First-principles data

crystal	space group	method	calculated band gap [eV]
AgFeC2O6	R-3	HSE	2.63